Computed values

When a Zn atom (bonded to 5 O; 3.75 Å from the defect) at an O vacancy holding one H (charge -1; as H on metal; the missing O was bonded to 2 In, 1 Ga and 1 Zn; nearest metals Zn at 1.7 Å, Ga at 1.7 Å, In at 2.0 Å, In at 2.3 Å and Zn at 3.2 Å) in amorphous InGaZnO4 (cooled at 3 K/ps) is calculated with r2SCAN (remark: such values missed their lab check; a learned potential made the glass; it may ionize in a larger cell; metals trap two of the electrons, and in HSE06 such forms are almost never as stable as charge +1; the sign means little, as η is near 1), the electric quadrupole interaction constant C_Q(⁶⁷Zn) is -12.9 MHz and the EFG asymmetry parameter η is 0.93.